First-principles data

We ran HSE06+D3 on Tl8Si3Te3Se7 (P1) and found that its theoretical direct band gap is 1.42 eV, its ρ_calc is 7.10 g/cm³ and its E_hull (compound itself excluded from the hull) is 35 meV atom⁻¹.

When Zr12P13Se11 (Pmm2) is calculated with r2SCAN+rVV10, the E_form is -1.3 eV/atom.

We ran r2SCAN+rVV10 on La3Rh3Ge2Si (Pmmn) (without spin polarization) and found that its E_form is -1.0 eV/atom.

We ran r2SCAN+D4 on the Cu3TaTe2Se2(110) surface (Cmm2) and found that its ionization potential is 4.6 eV.